Task: estimate the r2SCAN meta-GGA result for cubic cadmium peroxide.
Answer: mass density 6.39 g cm⁻³, energy above the lowest-energy combination of other phases 177 meV per atom and cohesive energy (E_coh) 2.92 eV per atom

Q: What does r2SCAN meta-GGA give for monoclinic indium thiobromide in P2_1/m?
A: The mass density is 4.51 g cm⁻³, the energy above the lowest-energy combination of other phases is 30 meV per atom and the cohesive energy (E_coh) is 3.08 eV per atom.

Q: What does r2SCAN+rVV10 give for orthorhombic H6O2NaAl3F12 in Pmna?
A: The mass density is 2.49 g cm⁻³, the energy above the lowest-energy combination of other phases is 29 meV per atom and the cohesive energy (E_coh) is 4.53 eV per atom.

Task: estimate the rev-vdW-DF2 result for tetragonal Zr3RhTe2 in P4mm.
Answer: mass density 7.66 g cm⁻³, energy above the lowest-energy combination of other phases 221 meV per atom and DOS at E_F 0.66 per eV per atom

Task: estimate the r2SCAN+rVV10 result for orthorhombic Pb2K2TeSe2 in I2_12_12_1.
Answer: mass density 5.54 g cm⁻³ and cohesive energy (E_coh) 3.14 eV per atom

Q: What does DFT (PBE) give for cubic ZrHfSr2O6 in Fm-3m?
A: The mass density is 6.23 g cm⁻³, the energy above the lowest-energy combination of other phases is 44 meV per atom and the cohesive energy (E_coh) is 6.72 eV per atom.

Task: estimate the r2SCAN meta-GGA result for tetragonal ZnBaSb in P4/nmm.
Answer: mass density 5.81 g cm⁻³, energy above the lowest-energy combination of other phases 208 meV per atom, cohesive energy (E_coh) 2.72 eV per atom and DOS at E_F 0.57 per eV per atom

Q: What does r2SCAN meta-GGA give for hexagonal PdRu3 in P6_3/mmc?
A: The mass density is 12.27 g cm⁻³, the energy above the lowest-energy combination of other phases is 67 meV per atom, the cohesive energy (E_coh) is 5.68 eV per atom and the DOS at E_F is 0.73 per eV per atom.

Q: What does r2SCAN meta-GGA give for tetragonal Pa2BaO6 in I4/mmm?
A: The mass density is 8.85 g cm⁻³, the energy above the lowest-energy combination of other phases is 34 meV per atom and the cohesive energy (E_coh) is 7.26 eV per atom.

In the lab, Fe5Si3 (P63/mcm) shows a density of 6.46 g/cm³ (Mn5Si3 type).
Task: estimate the r2SCAN meta-GGA result for Fe5Si3 in P63/mcm.
Answer: mass density 6.61 g cm⁻³, energy above the lowest-energy combination of other phases -2 meV per atom, cohesive energy (E_coh) 4.91 eV per atom and DOS at E_F 0.56 per eV per atom

Task: estimate the r2SCAN meta-GGA result for orthorhombic GaCu2Ca2 in Immm.
Answer: mass density 4.49 g cm⁻³, energy above the lowest-energy combination of other phases -12 meV per atom, cohesive energy (E_coh) 3.26 eV per atom and DOS at E_F 0.42 per eV per atom

Q: What does r2SCAN+rVV10 give for orthorhombic Au2IBr in Cmme?
A: The mass density is 8.43 g cm⁻³, the energy above the lowest-energy combination of other phases is 7 meV per atom and the cohesive energy (E_coh) is 2.71 eV per atom.

Q: What does r2SCAN meta-GGA give for 12R-CrBaO3?
A: The mass density is 6.19 g cm⁻³, the cohesive energy (E_coh) is 5.45 eV per atom and the DOS at E_F is 0.31 per eV per atom.

As measured, BaPuO3 (Pm-3m) has a density of 8.52 g/cm³ (cubic).
Task: estimate the r2SCAN meta-GGA result for cubic barium plutonate in Pm-3m.
Answer: mass density 8.41 g cm⁻³, energy above the lowest-energy combination of other phases 46 meV per atom and cohesive energy (E_coh) 6.05 eV per atom

Q: What does r2SCAN meta-GGA give for tetragonal Ba2KTe2 in P4/nmm?
A: The mass density is 3.67 g cm⁻³, the energy above the lowest-energy combination of other phases is 53 meV per atom, the cohesive energy (E_coh) is 3.54 eV per atom and the DOS at E_F is 0.40 per eV per atom.

Q: What does DFT (PBE) give for monoclinic dibismuth tetroxide in C2/c?
A: The mass density is 8.47 g cm⁻³, the energy above the lowest-energy combination of other phases is 28 meV per atom and the cohesive energy (E_coh) is 3.90 eV per atom.